Al₃IrPt₂ (space group No. 139), neutral aluminum vacancy defect (VAl) (next to 4 Al, 2 Ir and 6 Pt), periodic cell with 24 atoms
functional: optB88-vdW
average DOS within approximately ±0.4 eV of the Fermi level: 0.229 states/eV per atom

RhSn₂ (space group No. 140)
functional: mBEEF
average DOS within approximately ±0.4 eV of the Fermi level: 0.382 states/eV per atom

Al₃CuRu (space group No. 107), cobalt dopant on a ruthenium site (CoRu), on 1 of 5 sublattice sites
functional: PBEsol
average DOS within approximately ±0.4 eV of the Fermi level: 0.321 states/eV per atom
spin polarisation in the vicinity of the Fermi level: 5.64 %
total magnetic moment per cell: 1.425 Bohr magnetons
largest single-site spin moment (m_max): 0.864 Bohr magnetons

C₃GeSi₄ (space group No. 38)
functional: vdW-DF-cx
average DOS within approximately ±0.4 eV of the Fermi level: 0.108 states/eV per atom